{"formula": "zircon-type YAsO4", "sg": "I4_1/amd", "case": "n-type conduction", "xc": "r2SCAN + SOC", "Seebeck coefficient at 300 K (doping 1e+18 per cm³) [μV/K]": -400, "Seebeck coefficient at 300 K (doping 1e+19 per cm³) [μV/K]": -210, "Seebeck coefficient at 300 K (doping 1e+20 per cm³) [μV/K]": -68}
{"formula": "Ca3Mg2Cu2As4", "sg": "P-3m1", "case": "n-type conduction", "xc": "r2SCAN + SOC", "remark": "The undoped crystal's own electrons and holes change the coefficient by 10 μV/K or more up to 10¹⁸ per cm³ at 600 K and up to 10¹⁹ at 900 K, and the second set's often at heavier doping and lower temperature too. Those values, of which some even have their sign reversed, hang on the gap, and on giving electrons and holes the same relaxation time. r2SCAN usually makes a gap too narrow. HSE06 gives these bands a gap of 0.87 eV", "Seebeck coefficient at 300 K (doping 1e+18 per cm³) [μV/K]": -541, "Seebeck coefficient at 300 K (doping 1e+19 per cm³) [μV/K]": -344, "Seebeck coefficient at 300 K (doping 1e+20 per cm³) [μV/K]": -156, "Seebeck coefficient at 300 K (doping 1e+21 per cm³) [μV/K]": -60}